Calculated properties

compound  space group  case  functional  remark  result
SeTe2  P1  -1% biaxial strain in the (001) plane  HSE06+D3  -  calculated smallest direct gap 1.163 eV; energy relative to the unstrained cell 1.204 meV/atom; mean in-plane stress, positive in tension -0.569 GPa
YGaGe2  P4/mmm  -  DFT-PBEsol  doubtful  mean Fermi velocity 7.796 10⁵ m/s
NbPt₂Ag  P4/mmm  -  DFT-PBEsol  -  lowest optical phonon at the zone centre (negative if imaginary) 95.74 cm⁻¹
Ba₄SiGeS₄Se₄  Pm  uniaxial strain ∥ [010]: -0.75%  DFT-PBEsol  -  lowest optical phonon at the zone centre (negative if imaginary) 47.71 cm⁻¹; mean electronic relative permittivity 5.660; long-wavelength refractive index (mean over directions) 2.379
W₂STe₃  P-3m1  -  DFT-HSE06  -  calculated band gap 0.37 eV
SrAuSi  I-4m2  -  PET-MAD-S 1.6 (machine-learned potential)  -  volume 24.6 Å³ per atom
Nb₄Pt  Fmmm  -  DFT-r2SCAN  without LO-TO splitting  top optical phonon 207 cm⁻¹
Na₃TaSe₂S₂  Fmm2  -  DFT-r2SCAN  -  calculated band gap 2.76 eV